Crystal & Space group & System & Method & Result \\
\hline
Ge3Sn & P-3m1 & Mn substituting for Sn, 1 in 8 & DFT-PBEsol & lattice constant a 4.112 Å; c 13.77 Å; average distance from the impurity site to the 4 nearest atoms 2.453 Å; change in average atomic volume -1.998 % \\
ordered In$_{0.5}$Ga$_{0.5}$Se & - & point defect Zn$_{In}$ in a sheet, 1 in 9 & DFT-PBE & lattice constant a 3.952 Å; thickness d from the bottommost to the topmost atom 5.165 Å; average distance from the impurity site to the 4 nearest atoms 2.481 Å; ΔA$_{atom}$/A$_{atom}$ 0.373 % \\
Zr$_{6}$CN$_{5}$ & P-3m1 & - & DFT-r2SCAN & lattice constant a 3.263 Å; c 15.95 Å \\
Li$_{2}$Mg & Cmcm & point defect Cd$_{Mg}$, 1 in 12 & DFT-PBE & lattice constant a 4.878 Å; b lattice parameter 10.23 Å; c 4.878 Å; average distance from the impurity site to the 14 nearest atoms 3.134 Å; change in average atomic volume -0.939 % \\
HfNbSnS$_{6}$ & P3m1 & - & PBE+D3(BJ) & lattice constant a 3.538 Å; c 17.28 Å \\
AuAsO$_{4}$ & C2/c & - & DFT-PBE & lattice constant a 8.077 Å; b lattice parameter 6.381 Å; c 7.822 Å; crystallographic density D$_{x}$ 5.583 g/cm3; mean NN distance 1.783 Å; conventional unit-cell parameter β 97.59 degrees \\
TiSiO$_{4}$ (titanium orthosilicate) & Cmmm & - & DFT-PBE & lattice constant a 6.283 Å; b lattice parameter 6.350 Å; c 2.801 Å; crystallographic density D$_{x}$ 4.158 g/cm3; mean NN distance 1.838 Å; shortest interatomic distance d$_{min}$ 1.818 Å \\
Ru$_{2}$Al$_{3}$ & - & slab cut parallel to the (001) plane, about 7 Å thick & DFT-PBEsol & lattice constant a 3.073 Å; mean NN distance 2.515 Å; thickness d from the bottommost to the topmost atom 5.442 Å \\
AgO (silver(I,III) oxide) & P4$_{2}$/mmc & point defect N$_{O}$, 1 in 16 & DFT-PBE & lattice constant a 3.286 Å; c 5.549 Å; average distance from the impurity site to the 4 nearest atoms 2.101 Å; change in average atomic volume -0.634 % \\
CoPt2NiSi4 & Pm & - & DFT-r2SCAN & lattice constant a 5.334 Å; b lattice parameter 3.402 Å; c 5.865 Å \\
Ag$_{3}$Cl$_{2}$Br & Immm & - & DFT-PBE & lattice constant a 4.020 Å; b lattice parameter 5.699 Å; c 12.04 Å \\
PtNi$_{3}$ & R-3m & - & DFT-PBEsol & lattice constant a 2.599 Å; c 48.80 Å \\
B1 zinc(II) oxide & - & point defect Cu$_{Zn}$, 1 in 16 & DFT-r2SCAN & lattice constant a 4.278 Å; average distance from the impurity site to the 6 nearest atoms 2.136 Å; change in average atomic volume 0.100 % \\
NaHF$_{2}$ (sodium hydrogen difluoride) & I4/mcm & - & DFT-r2SCAN & lattice constant a 5.130 Å; c 5.705 Å \\
Ru$_{5}$Rh$_{2}$ & C2/m & - & DFT-r2SCAN & lattice constant a 8.878 Å; b lattice parameter 2.676 Å; c 8.049 Å \\
Ge$_{2}$SiC & P-4m2 & point defect P$_{Si}$, 1 in 8 & DFT-r2SCAN & lattice constant a 3.578 Å; c 5.122 Å; average distance from the impurity site to the 4 nearest atoms 2.336 Å; change in average atomic volume -0.071 % \\